Calculated properties

FePd6Pt2 in P42/mnm was studied in r²SCAN + spin-orbit coupling, where its MAE density equals -1.07 MJ/m³ and its magnetocrystalline anisotropy energy equals -0.89 meV per magnetic atom. orthorhombic NiPtCu in Imm2 was studied in r²SCAN + spin-orbit coupling, where its MAE density equals 1.86 MJ/m³, its magnetocrystalline anisotropy energy equals 0.44 meV per magnetic atom, its μ₀H_a equals 13 T, its magnetic hardness parameter equals 4.18 and its BH_max limit equals 27 kJ/m³.